First-principles data

Formula & Symmetry & Case & Functional & κ$_{L}$ along a [W/(m·K)] & b-direction phonon thermal conductivity k$_{ph}$ [W/(m·K)] & κ$_{lat}$ (c axis) [W/(m·K)] \\
\hline
BiS$_{2}$ & C2/m, No. 12 & at 300 K & r²SCAN+rVV10 & 1.7 & 2.5 & 1.1 \\
Cs$_{2}$Ge$_{2}$Hg$_{3}$S$_{8}$ & P$\bar{1}$, No. 2 & at 300 K & r²SCAN+rVV10 & 0.53 & 0.42 & 0.39 \\